Calculated properties

According to r2SCAN on r2SCAN+rVV10 geometries, a surface Cu atom (bonded to 9 Cu, and to S of the adsorbate; 0.1 Å above the adsorbate-free surface's top heavy atom; one of 3 alike) beside reacted COS (split into CO (on Cu) and S (on Cu)) on bare Cu(111) (coverage 1.14 per nm²) (remark: other products may be lower) has a Bader charge of Cu (ground state) of 0.12 e, a Bader charge of Cu (with the core hole, counting its charge) of 0.62 e and a range of the initial-state Cu 2p3/2 shifts over the like atoms (highest less lowest) of 0.08 eV.